Calculated properties

Formula  Space group  System  Method  Calculated direct gap Eg,dir [eV]  experimental value
Ga4C3  R-3m  +0.8% biaxial strain in the (0001) plane  GW (G₀W₀@r²SCAN)  1.974  -
wolframite-type MgO₄W  P2/c, No. 13  biaxially strained by -0.8% in the (001) plane  mTASK  4.519  unstrained MgO4W (wolframite, P2/c): band gap = 4.06 eV (direct, optical absorption)
F₆SrTi  R3̄m, No. 166  (0001)-plane biaxial strain: -2.25%, cell clamped out of plane  HSE  6.675  -
Sn2PtS4Se2  P3m1  on the lattice of Ti2PtS4Se2  r²SCAN+rVV10  1.406  -